[r²SCAN] Bi2ScAlO6 [P4/mmm]: E_f = -2.20 eV per atom
[r²SCAN+rVV10] Al4As3Sb [Cm] (remark: doubtful: it includes the strain energy of another functional's geometry): E_f = -0.48 eV per atom
[r²SCAN] Ti₃Mo₃Cu₇ [R3m, No. 160]: E_f = 0.06 eV per atom
[r²SCAN] Sn₂Si₃C₂Ge₃ [R3m, No. 160] (remark: doubtful: it includes the strain energy of another functional's geometry): E_f = 0.48 eV per atom
[PBE] YAgOS [R3m] (remark: doubtful: it includes the strain energy of another functional's geometry): E_f = -1.71 eV per atom
[PBEsol] Zr₂GeSi₃ [C2/m, No. 12] (remark: doubtful: it includes the strain energy of another functional's geometry): E_f = -0.74 eV per atom
[rev-vdW-DF2] Y₂AuAlSe₅ [P3m1, No. 156]: E_f = -1.11 eV per atom
[PET-OMat-S (machine-learned potential)] Co4C2AsCl [P-6m2]: E_f = 0.13 eV per atom
[PBEsol] BaPtSn [P6̄m2, No. 187]: E_f = -0.72 eV per atom
[PBE] Ho3Co11C4 [P6/mmm]: E_f = -0.16 eV per atom
[PET-OMat-S (machine-learned potential)] ZrSiGe₂ [P3m1, No. 156]: E_f = -0.07 eV per atom
[PBE] VNiSn [Cmcm, No. 63]: E_f = -0.12 eV per atom
[PBE] Fe₄AsP [P4mm, No. 99]: E_f = -0.24 eV per atom
[MACE-MPA-0 (machine-learned potential)] Sn₅MgO₆ [Pm, No. 6] (remark: doubtful: it includes the strain energy of another functional's geometry): E_f = -1.56 eV per atom
[PET-OMAD-S (machine-learned potential)] TaVN₂ [P6̄m2, No. 187]: E_f = -1.33 eV per atom
[BLYP] Sc₃Y₂N₅ [I4/mmm, No. 139] (remark: doubtful: it includes the strain energy of another functional's geometry): E_f = -2.02 eV per atom
[LDA] TiNbGe₂Si₂ [C2, No. 5] (remark: doubtful: it includes the strain energy of another functional's geometry): E_f = -0.54 eV per atom
[rSCAN] TiNiSi₄ [Amm2, No. 38] (remark: doubtful: it includes the strain energy of another functional's geometry): E_f = -0.14 eV per atom
[SCAN] HfCoCuAl [Pmm2, No. 25] (remark: doubtful: it includes the strain energy of another functional's geometry): E_f = -0.16 eV per atom
[MACE-MPA-0 (machine-learned potential)] Ba₂LaSbO₆ [R3̄, No. 148]: E_f = -2.78 eV per atom
[r²SCAN+D3(BJ)] PbP [P4/mmm, No. 123]: E_f = 0.59 eV per atom
[PBE] TiSnS₄ [Cmmm, No. 65] (remark: doubtful: it includes the strain energy of another functional's geometry): E_f = -0.65 eV per atom
[PET-OMat-S (machine-learned potential)] Ru₁₁Rh [Amm2, No. 38]: E_f = 0.00 eV per atom
[MACE-MPA-0 (machine-learned potential)] Bi₂MgSnO₆ [P4/mmm, No. 123]: E_f = -1.56 eV per atom
[r²SCAN] Bi₂YScO₆ [P3m1, No. 156]: E_f = -2.47 eV per atom
[LDA] FePtB₂ [Amm2, No. 38] (remark: doubtful): E_f = -0.18 eV per atom
[MACE-MPA-0 (machine-learned potential)] YPbPS [P4/mmm]: E_f = -1.01 eV per atom
[MACE-MPA-0 (machine-learned potential)] FePtNi₆ [P4/mmm, No. 123]: E_f = -0.07 eV per atom
[revPBE] Pb₂HfSnO₆ [P4/mmm, No. 123] (remark: doubtful: it includes the strain energy of another functional's geometry): E_f = -1.74 eV per atom
[revPBE] Ti₃SiO₈ [Cmmm, No. 65] (remark: doubtful: it includes the strain energy of another functional's geometry): E_f = -2.87 eV per atom
[MACE-MPA-0+D3(BJ) (machine-learned potential)] BaSr₂Zr₃O₉ [P4/mmm, No. 123]: E_f = -3.44 eV per atom
[optB88-vdW] ZrPtS₂Se₂ [P3m1, No. 156] (remark: doubtful: it includes the strain energy of another functional's geometry): E_f = -1.00 eV per atom